Computed values

According to r2SCAN+rVV10, the SiH₃ adsorption complex on Si₀.₅Ge₀.₅(100)-(2x1) at an hydrogen coverage of one atom per dimer atom (coverage 0.82 per nm², intact) (remark: not checked against measurements; one random arrangement of the alloy; at best metastable, as a reacted form is lower in r2SCAN+rVV10; a bond of the surface opens) has an adsorption energy (negative if bound) of -0.92 eV. According to DFT-HSE06, an O vacancy in the near-interface region of crystalline monoclinic HfO₂(001) on amorphous SiO₂ (2.6 Å into the monoclinic HfO2 from interface 2, at a site bonded to 4 Hf) (remark: one site in one model) has a net spin moment (charge state 0) of 0.00 μB and a shortest distance across the vacancy, Hf-Hf (charge state 0) of 3.32 Å. According to rev-vdW-DF2, O at the coincidence interface of Ru(0001) with two sheets of graphene (one solute atom per 0.82 nm², matched at 13:16 surface cells, rotated by 13.9°, graphene strained by -1% and -1%) (remark: the same calculation in r2SCAN missed its lab check; an idealized interface, with no sites tried inside the graphene) has a Rice-Wang change in the work of separation per solute atom (negative if embrittling) (solute on the Ru fracture surface) of -1.30 eV. According to r2SCAN+rVV10//rev-vdW-DF2, the surface reaction CH₃C(C)C(CH)CH₃* + O* ⟶ CH₃C(C)C(C)CH₃* + OH* on the Ru(0001) slab (remark: the same calculation in rev-vdW-DF2 missed its lab check) has an activation barrier from the separately adsorbed reactants of 1.63 eV. At the harmonic transition-state theory on RPBE//rev-vdW-DF2 level, splitting of chemisorbed Mo(C₆H₆) into a molybdenum adatom and adsorbed C₆H₆ on Mo(321) (remark: the barrier may be far too high, as the path may not begin at the reactant's lowest pose; DFT didn't follow the whole path) shows a log10 of the forward rate constant in s⁻¹ (200 °C) of 3.2, a log10 of the forward rate constant in s⁻¹ (300 °C) of 4.9, a log10 of the forward rate constant in s⁻¹ (400 °C) of 6.2 and a log10 of the backward rate constant in s⁻¹ (300 °C, per site at unit coverages) of 5.1. At the a collision-limit estimate on ωB97M-V//PBE0-D3(BJ) level, the gas-phase reaction AlMe(NH2)2 → Al(NH2)2 + Me (remark: not checked against measurements) shows a log10 of an upper bound on the high-pressure rate constant in s⁻¹ (200 °C) of -22.6, a log10 of an upper bound on the high-pressure rate constant in s⁻¹ (300 °C) of -15.5 and a log10 of an upper bound on the high-pressure rate constant in s⁻¹ (400 °C) of -10.5. At the r2SCAN+rVV10//rev-vdW-DF2 level, the reaction TaI5(g) + 9/2 SiH3N(CH3)2(g) → TaSi2(s) + 9/2 CH3NCH2(g) + 5/2 SiI2(g) + 9 H2(g) (remark: this method missed its lab check, putting depositions too far uphill) shows an electronic reaction energy of 9.57 eV, a reaction free energy with each gas at 1 bar (200 °C) of 1.92 eV, a reaction free energy with each gas at 1 bar (300 °C) of 0.57 eV and a reaction free energy with each gas at 1 bar (400 °C) of -0.80 eV. According to HISS, N on O's site in amorphous InGaZnO4 (at an O site originally bonded to Ga at 1.86 Å, Zn at 1.97 Å, In at 2.21 Å) (remark: a learned potential made the glass; not checked against measurements, and a related check on crystals missed; one site in one model) has a transition level below conduction band (+1/-1) of 1.01 eV and a transition level above valence band (+1/-1) of 2.54 eV. At the r2SCAN+rVV10 level, the 180° DW on (11-20) in wurtzite-type GaN (the armchair inversion boundary, at +3% biaxial strain across the polar axis) (remark: not checked against measurements) shows a wall energy of 329.1 mJ/m², a barrier for the whole wall to move one step of 256.4 mJ/m², a field that removes the barrier for the whole wall to move at 0 K of 22 MV/cm and a change in polarization across the wall of 246.8 μC/cm². At the PBEsol + Boltzmann transport with a constant relaxation time level, beta-Ta2H (space group C222) (r2SCAN structure, axes a < b < c) (remark: the same calculation in r2SCAN missed its lab check on Hall coefficients for a constant mean free path) shows an ordinary weak-field Hall coefficient at 295 K (negative if electron-like) (field along a) of 1.33 ×10⁻¹⁰ m³/C, an ordinary weak-field Hall coefficient at 295 K (negative if electron-like) (field along b) of 1.14 ×10⁻¹⁰ m³/C, an ordinary weak-field Hall coefficient at 295 K (negative if electron-like) (field along c) of 0.531 ×10⁻¹⁰ m³/C and an ordinary weak-field Hall coefficient at 295 K (negative if electron-like) (averaged over directions) of 1.00 ×10⁻¹⁰ m³/C. At the ωB97M-V//ωB97X-D3(BJ) level, the gas-phase dissociative electron attachment e⁻ + FeI(CO)4 → FeI(CO)3⁻ + CO (remark: not checked against measurements; the double hybrid and the other functionals disagree; a ground state's spin is unsure) shows a thermochemical threshold energy at 0 K of -1.64 eV. At the r2SCAN+rVV10 level, the band of the Si-H stretch of SiH bonded to three Si (2 modes per cell) at the reacting site after the step Si-H* + Hf(NEtMe)4 → Si-Hf(NEtMe)3* + HNEtMe on Si(100)-(2×1), with one H on each dimer atom (1.2 nm² cell) (remark: the product may have lower forms) shows a harmonic wavenumber of the band's lowest mode of 2130 cm-1 and a harmonic wavenumber of the band's highest mode of 2139 cm-1. At the r2SCAN+rVV10 level, one Ni atom on a free-standing 1H-WS₂ sheet with an isolated W vacancy (remark: this method missed its lab check) shows a binding energy (at its deepest site, against the free atom, positive if bound) of 7.25 eV, an energy relative to the free atom (at the transition state for passing through) of -7.15 eV, an energy relative to bulk Ni (at its deepest site) of -2.40 eV, an energy relative to bulk Ni (at the transition state for passing through) of -2.31 eV, an energy relative to an adatom on the pristine sheet (at its deepest site) of -4.25 eV and an energy relative to an adatom on the pristine sheet (at the transition state for passing through) of -4.16 eV. At the PBEsol ΔSCF on HSE06 geometries level, an In atom (bonded to 5 O at 2.08 to 2.20 Å; 2.2 Å from the defect's centre; 2.4 Å into the amorphous In3GaZn2O8 from the interface) at an O vacancy (charge 0; 1.6 Å into the amorphous In3GaZn2O8 from the interface) in a stack of a-HfO₂-coated a-In₃GaZn₂O₈ (remark: atoms' shifts narrowly missed their lab check; one small model of the interface) shows a core-level In 3d binding-energy shift (relative to the mean line inside the amorphous In3GaZn2O8 without the defect) of -0.20 eV, an initial-state part of the In 3d shift (relative to the mean line inside the amorphous In3GaZn2O8 without the defect) of 0.25 eV and a final-state (screening) part of the In 3d shift (relative to the mean line inside the amorphous In3GaZn2O8 without the defect) of -0.45 eV. According to r2SCAN-D4/SMD//B3LYP-D4, Si-Ge bond breaking by HF₂⁻(aq) in SiGe modeled as a SiH₃-GeH₃ cluster (3 further explicit waters, etchant at 1 mol/L, associative path) (remark: this method missed its lab check; the change with temperature is unreliable; ωB97M-V's barriers for Ge and SiGe are far above those from measured etch rates) has a log10 of the Eyring rate per bond in s⁻¹ (80 °C, 1 mol/L of etchant) of 0.9. According to DFT-HSE06, N replacing O in amorphous Al₂O₃ between molybdenum (110) electrodes (9.0 Å from the electrode's outer plane at interface 1, in the amorphous Al2O3, at a site bonded to 3 Al, 8.9×10¹³ per cm²) (remark: one site in one model; the defect moves or rebonds away from this site; includes a wider rearrangement of the stack; not checked against measurements) has a formation energy at the electrode's Fermi level (against N2 molecules and O2 molecules) of 3.63 eV.